- TlIn2Ga2O6(AsO4) [R-3, no. 148]: r2SCAN+rVV10 density 7.13 g/cm³, energy above competing phases 92 meV/atom, cohesive energy 4.47 eV/atom